Calculated properties

Q: What does r2SCAN+rVV10 give for AgCr2Te4 (Fd-3m)?
A: The G is 12.3 GPa, the modulus of elasticity in tension is 34.6 GPa, the lateral contraction ratio ν is 0.40, the density is 6.44 g cm⁻³, the bulk modulus (K) is 59.1 GPa and the A^U is 0.01.

Task: estimate the r²SCAN result for PuIn2Ba3O9 (P-3m1).
Answer: effective mass of electrons 20.00 m_e

Q: What does r²SCAN give for Rh5NiCr2 (I4/mmm)?
A: The unscreened free-electron (Drude) plasma energy is 6.43 eV, the smallest principal Drude plasma energy ħω_p is 6.27 eV, the lowest plasmon energy is 9.24 eV, the −ε′/ε″ (633 nm) is 0.33, the solar absorptance of an opaque sample is 28 % and the light transmittance τv of a 10 nm layer is 12 %.

Task: estimate the HSE result for Rb3Ce2US6 (C2/m).
Answer: calculated minimum vertical gap between the valence and conduction bands 1.21 eV